Simulation summary

DFT-PBE run on CsTlClI (space group P4mm) finished: formation enthalpy = -1.38 eV per atom
DFT (LDA) run on CdCl2 (space group R-3m) finished: formation enthalpy = -1.25 eV per atom [measured: formation enthalpy -391.5 kJ/mol (C19, 298.15 K)]
rev-vdW-DF2 run on HfTaTe4 (space group P2/m) finished: formation enthalpy = -0.54 eV per atom
DFT (LDA) run on NbSSe (space group P-3m1) (remark: doubtful: it includes the strain energy of another functional's geometry) finished: formation enthalpy = -1.06 eV per atom
DFT (LDA) run on GeSb2Se4 (space group R3m), nanosheet, 1 ML finished: formation enthalpy = -0.17 eV per atom
DFT-r2SCAN run on In6Al (space group C2/m) (remark: doubtful: it relaxed to a cell whose proportions differ from the given one's by over 8%) finished: formation enthalpy = 0.07 eV per atom
DFT-r2SCAN run on GeBi2Se4 (space group R3m) (remark: doubtful: it includes the strain energy of another functional's geometry) finished: formation enthalpy = -0.33 eV per atom
PET-OMat-S (machine-learned potential) run on AuAlAsBr (space group Cc) finished: formation enthalpy = -0.43 eV per atom
PET-OMat-S (machine-learned potential) run on WSiC2 (space group R3m) finished: formation enthalpy = 0.27 eV per atom
DFT (LDA) run on Sc2AlN3 (space group P2/m) finished: formation enthalpy = -2.05 eV per atom
DFT-PBE run on Pd2Pt4Ge3 (space group Amm2) (remark: doubtful: it includes the strain energy of another functional's geometry) finished: formation enthalpy = -0.38 eV per atom
MS2 run on NaScSTe (space group R3m) (remark: doubtful: it includes the strain energy of another functional's geometry) finished: formation enthalpy = -1.55 eV per atom
DFT (LDA) run on CsCl-type TiZn (remark: doubtful: it includes the strain energy of another functional's geometry) finished: formation enthalpy = -0.22 eV per atom
DFT-PBE run on Pt2PBr (space group R3m) (remark: doubtful: it includes the strain energy of another functional's geometry) finished: formation enthalpy = -0.21 eV per atom
DFT-PBEsol run on IrPdGe (space group P4/nmm) finished: formation enthalpy = -0.25 eV per atom
PET-OMAD-S (machine-learned potential) run on Sn3Ge3Se3Te2S (space group Amm2) finished: formation enthalpy = -0.26 eV per atom
DFT-PBEsol run on TiMoGeSi3 (space group C2) finished: formation enthalpy = -0.53 eV per atom
RPBE run on CsYCdSe3 (space group Cmcm) (remark: doubtful: it includes the strain energy of another functional's geometry) finished: formation enthalpy = -1.34 eV per atom
DFT-PBEsol run on W2S5O (space group I4/mmm) finished: formation enthalpy = -0.35 eV per atom
DFT-PBE run on MgV2O6 (space group C2/m) (remark: doubtful: it includes the strain energy of another functional's geometry) finished: formation enthalpy = -2.39 eV per atom [measured: formation enthalpy -526.19 kcal/mol (298 K)]
DFT-r2SCAN run on HfNb5N6 (space group P-6m2) finished: formation enthalpy = -1.44 eV per atom
DFT-r2SCAN run on NbWS4 (space group Pm), nanosheet, 1 ML (remark: doubtful: it includes the strain energy of another functional's geometry) finished: formation enthalpy = -1.05 eV per atom
r²SCAN+D3(BJ) run on Ta2NbWMo2 (space group Cmm2) (remark: doubtful: it includes the strain energy of another functional's geometry) finished: formation enthalpy = -0.08 eV per atom
MACE-MPA-0 (machine-learned potential) run on Ti2CoPtSi2 (space group P21/m) finished: formation enthalpy = -0.94 eV per atom
DFT-PBE run on LiCo3Fe3Si3Ge (space group R3m) finished: formation enthalpy = -0.34 eV per atom
DFT-PBEsol run on Fe3Ni2 (space group C2/m) finished: formation enthalpy = 0.03 eV per atom
PET-OMAD-S (machine-learned potential) run on B2CSe (space group R3m) (remark: doubtful: it includes the strain energy of another functional's geometry) finished: formation enthalpy = 0.20 eV per atom
DFT-r2SCAN run on PbCdHgSeTe2 (space group Cm) finished: formation enthalpy = -0.41 eV per atom
rev-vdW-DF2 run on HfTiGe2 (space group Pmma) (remark: doubtful: it includes the strain energy of another functional's geometry) finished: formation enthalpy = -0.47 eV per atom
SevenNet-l3i5 (machine-learned potential) run on W2Ag (space group P-3m1) finished: formation enthalpy = 0.74 eV per atom
SevenNet-0 (machine-learned potential) run on Ag2CS3 (space group Cmc21) finished: formation enthalpy = 0.12 eV per atom
PET-OMat-S+D3(BJ) (machine-learned potential) run on Zn2NCl (space group R3m), nanosheet, 1 ML finished: formation enthalpy = -0.34 eV per atom